DFT results

* Ge-doped GaSb (F-43m, 6.25% of Sb sites substituted, 1.1×10²¹ cm⁻³), neutral dopant superlattice, r2SCAN+rVV10 cell parameters of the undoped host: DFT-r2SCAN (remark: not checked against measurements) calculated change in the band gap from the dopants' lattice strain alone 0.108 eV